Pb substituting for Al (next to 5 Al and 6 Cu) in AlCu (P-1) (1 in 15) was studied in DFT-PBEsol, where its unit-cell parameter a equals 4.082 Å, its b equals 6.387 Å, its c-axis length equals 6.365 Å, its mean distance between the dopant and its 11 nearest neighbours equals 2.858 Å and its lattice volume change on a per-atom basis equals 2.917 %.
A neutral missing molybdenum atom (next to 1 Ge and 9 Si) in Mo3GeSi5 (No. 42) (27-atom cell) was studied in DFT (r2SCAN), where its average outward breathing displacement of the defect's nearest neighbours equals -0.020 Å and its maximum host-atom displacement Δr_max equals 0.106 Å.